Computed values

Sc₂O₅Se (P2₁/c), T/K = 300 by DFT (r2SCAN) → phonon frequency at which cumulative κ_lat reaches 50% of the total 58 cm-1, phonon frequency at which cumulative κ_lat reaches 90% of the total 219 cm-1
CoAl3O6 (R3), at 600 K by r2SCAN+U → phonon frequency at which cumulative κ_lat reaches 50% of the total 150 cm-1, phonon frequency at which cumulative κ_lat reaches 90% of the total 362 cm-1